At the HSE level, fourfold vacancy beside Nb and Sr in HfO2 at Δμ(O) = −4 eV shows a thermal trap depth (1st electron) of 2.33 eV and a defect correlation energy U of 0.572 eV.